Calculated properties

When an ultrathin sheet of HfTe5 in Cm, no. 8 (layer count 3) is calculated with DFT (LDA) (remark: doubtful), the electron affinity is 4.71 eV. When the (110) facet of ReTl2Cl2Br4 in C2/m, no. 12 (11.5-Å-thick slab) is calculated with hybrid DFT (HSE06) (remark: not the ground state), the E_surf is 0.03 J m-2. We ran DFT (r2SCAN) on the (100) surface of Hg2SnSiAs4 in I-4 (6.0 Å film) and found that its E_surf is 0.45 J m-2. We ran r2SCAN+D3(BJ) on BaCa2La3Ge3Sn3 in C2, no. 5 and found that its formation energy from the elements is -0.79 eV atom⁻¹. When HfTi2C2 in R-3m is calculated with SevenNet-l3i5 (machine-learned potential), the formation energy from the elements is -0.81 eV atom⁻¹. We ran DFT (r2SCAN) on BiNiLa in F-43m, no. 216 and found that its average volume per atom is 25.1 Å³ per atom. We ran DFT-PBEsol on the (10-10) facet of MnTaGe in P-62m, no. 189 (5.6-Å-thick slab) and found that its E_surf is 2.70 J m-2. When the point defect Ca_Sr in RhSrBaGe in R3m, no. 160 (on 1 of 7 sublattice sites) is calculated with DFT-PBEsol, the substitution energy E_sub is -0.02 eV. We ran hybrid DFT (HSE06) on an ultrathin sheet of Pt3SeS5 (remark: doubtful) and found that its ionization potential (IP) is 6.68 eV. We ran hybrid DFT (HSE06) on ordered AgBTe0.5Se1.5 in P1, no. 1 and found that its strong-absorption edge at α = 10 × 10⁴ cm⁻¹ is 3.007 eV, its reflectance R at λ = 589 nm is 26.95 %, its refractive index at 589 nm is 3.159, its extinction coefficient at 589 nm is 0.000, its refractive index at 193 nm is 2.051 and its extinction coefficient at 193 nm is 2.038. We ran hybrid DFT (HSE06) on the (11-20) facet of Sn2AsTe in R3m, no. 160 (6.1-Å-thick slab) and found that its E_vac − E_F is 4.74 eV. We ran vdW-DF-cx on an ultrathin sheet of IrHgCl6 in C2, no. 5 (1 monolayer) and found that its cleavage energy E_cl is 0.33 J m-2. We ran HSE06+D3(BJ) on an ultrathin sheet of InBiSb2Te6 in Pm, no. 6 (1 monolayer) and found that its computed smallest direct gap is 1.260 eV. We ran DFT (LDA) on the neutral point defect Ca_Pt in Ga9Pt2Ca3 in C2/m, no. 12 (28 atoms per supercell, pure elements as reference) (remark: doubtful: it includes the strain energy of another functional's geometry) and found that its energy of formation is 1.56 eV. When Ag substituting for Sn in NiAs-type SnCu in P63/mmc (1 in 16) is calculated with DFT (r2SCAN), the lattice parameter along the a axis is 4.113 angstrom, the lattice parameter c is 5.025 angstrom, the ⟨d⟩ from the doped site to its 6 NNs is 2.707 angstrom and the lattice volume change on a per-atom basis is -1.000 %. We ran hybrid DFT (HSE06) on the (110) surface of Sc5RuPd4 in P4/mmm (6.9 Å film) and found that its computed E_gap is 0.00 eV.